Computed values

Al1 In3 P2 Sb2 (Pmm2) / PET-MAD-S 1.6 (machine-learned potential) / mean atomic volume: 28.6 Å^3/atom